Compound	System	Method	Remark	Lowest-formation-energy charge state with the Fermi level at the valence band edge of amorphous InGaZnO4 [e]	Defect charge state with the Fermi level at the conduction band edge of amorphous InGaZnO4 [e]
an O vacancy with added H near the interface of amorphous SiO2 on amorphous InGaZnO4 (model 2)	3.4 Å into the amorphous InGaZnO4 from interface 2	HISS	one site in one model; shallow levels aren't counted; the passivant doesn't stay bonded at the defect; includes a wider rearrangement of the stack; its depth differs with its charge	3	1
O vacancy in the vicinity of the a-InGaZnO4/a-Al2O3 interface	2.5 Å into the amorphous InGaZnO4 from interface 2, at a site bonded to 1 Ga + 2 In + 1 Zn	HSE	one site in one model; shallow levels aren't counted; a nearby site is lower; a lower state of another sort isn't counted; a lower structure may be missing	2	0.00